Computed values

Calculations on the band of the antisymmetric deformation of GeH3 bonded to Ge (2 modes per cell) at the reacting site before the step GeH3* → GeH* + H2(g) (at the two atoms of one dimer (Ge-GeH3 and Ge-H)) on Ge (001) (2×1 phase, H-capped elsewhere) (2.6 nm² supercell) with rev-vdW-DF2 (remark: not checked against measurements) yield an infrared intensity per cell for polarization perpendicular to the surface of 1.1 km/mol.

With PBEsol, we obtain for the band of the skeletal bend at CH bonded to two C (mixed with the skeletal bend at CH bonded to two C and Cu; skeletal bend at C bonded to two C and N; the 5th highest in wavenumber of 5 such; one mode per cell) at the reacting site after the step aniline → NHPh* + H* (aniline dissociates at a bond to H) on clean Cu(111) surface (0.9 nm² supercell) (remark: not checked against measurements; the product may have lower forms) an infrared intensity per cell for polarization perpendicular to the surface of 0.3 km/mol.

Calculations on the band of the scissor of NH2 bonded to Mo (one mode per cell) at the reacting site after the step O-MoCl4* + NH3 → O-MoCl3(NH2)* + HCl (earlier: MoCl5 binds at O-H and loses Cl as HCl) on α-cristobalite SiO2(101) with 4.9 single silanols per nm² (1.6 nm² cell) with rev-vdW-DF2 (remark: not checked against measurements; the product may have lower forms) yield an infrared intensity per cell for polarization perpendicular to the surface of 0.2 km/mol.

With r²SCAN+rVV10, we obtain for the band of the twist of SiH2 bonded to Ge and Si (mixed with the rock of SiH3 bonded to Si; one mode per cell) at the reacting site after the step Si2H6(g) → Si2H5* + H* (at neighbouring atoms of two dimers in one row (bare Si and bare Ge)) on bare Si(001)-2×1 (2.4 nm² supercell) (remark: not checked against measurements; this method's intensities are noisy on Si and Ge, and weak ones by twofold or more; the product may have lower forms) an infrared intensity per cell for polarization perpendicular to the surface of 3.5 km/mol.

With PBEsol, we obtain for the band of the scissor of NH2 bonded to Ga (the 3rd highest in wavenumber of 4 such; 2 modes per cell) on GaN(0001) with NH2 and NH3 coadsorbed in a 3:1 ratio and occupying all top-layer Ga sites (1.0 nm² supercell) (remark: not checked against measurements; the slab has an unscreened polarization field; rough, from few k-points) an infrared intensity per cell, sum of the two in-plane polarizations of 39 km/mol.

Calculations on the band of the symmetric Si-C stretch of CH3 bonded to Si (mixed with the skeletal bend at Si bonded to two C, N and O; one mode per cell) at the reacting site after the step O-H* + SiMe2(NMe2)2 → O-SiMe2(NMe2)* + HNMe2 on hydroxylated α-Al2O3(0001) slab bearing 15.3 bridging OH per square nanometer of surface (1.4 nm² supercell) with r²SCAN+rVV10 (remark: not checked against measurements; the product may have lower forms) yield an infrared intensity per cell for polarization perpendicular to the surface of 0.1 km/mol.

Calculations on the band of the symmetric C-H stretch of CH3 bonded to N (one mode per cell) at the reacting site after the step N-H* + SiMe2(NMe2)2 → N-SiMe(NMe2)2* + CH4 on β-Si3N4(0001) with 6.0 NH2/nm² and 6.0 NH/nm² (1.5 nm² supercell) with PBEsol (remark: not checked against measurements; the product may have lower forms; rough, from few k-points) yield an infrared intensity per cell, sum of the two in-plane polarizations of 50 km/mol.

Calculations on the band of the in-plane vibration of H bonded to three Ru (the lower in wavenumber of 2 such; one mode per cell) at the reacting site after the step EtSH → SEt* + H* (EtSH dissociates at a bond to H) on bare Ru(0001) (1.0 nm² cell) with PBEsol (remark: not checked against measurements; the product may have lower forms) yield an infrared intensity per cell for polarization perpendicular to the surface of 0.0 km/mol.

Calculations on the band of the antisymmetric N-C stretch of CH3 bonded to N (mixed with the skeletal bend at Hf bonded to three N and Si; rock of CH3 bonded to N; 3 modes per cell) at the reacting site after the step Si-H* + Hf(NMe2)4 → Si-Hf(NMe2)3* + HNMe2 on Si0.5Ge0.5(100)-(2×1), with one H on each dimer atom (1.2 nm² cell) with r²SCAN+rVV10 (remark: not checked against measurements; this method's intensities are noisy on Si and Ge, and weak ones by twofold or more; one random arrangement of the alloy; the product may have lower forms) yield an infrared intensity per cell for polarization perpendicular to the surface of 20 km/mol.

With r²SCAN+rVV10, we obtain for the band of the antisymmetric N-H stretch of weakly hydrogen-bonded NH2 bonded to Al (4 modes per cell) at the reacting site before the step N-H* + Hf(NMe2)4 → N-Hf(NMe2)3* + HNMe2 on AlN(10-10) surface with each top-layer Al capped by one NH2 and each top-layer N by one H (0.9 nm² supercell) (remark: not checked against measurements) an infrared intensity per cell for polarization perpendicular to the surface of 1.4 km/mol.

With r²SCAN+rVV10, we obtain for the band of the bend of SiH bonded to three C (24 modes per cell) on H-terminated 4H-SiC(0001) (one H per surface Si atom) (1.0 nm² supercell) (remark: not checked against measurements) an infrared intensity per cell for polarization perpendicular to the surface of 0.0 km/mol.

Calculations on the band of the bend of OH bonded to two Hf (the 3rd highest in wavenumber of 3 such; 2 modes per cell) at the reacting site before the step O-H* + SiMe3(NMe2) → O-SiMe3* + HNMe2 on hydroxylated monoclinic HfO2(001), with 7.6 bridging OH per nm² (1.1 nm² cell) with rev-vdW-DF2 (remark: not checked against measurements; less sure, as it couples to atoms that were held) yield an infrared intensity per cell for polarization perpendicular to the surface of 36 km/mol.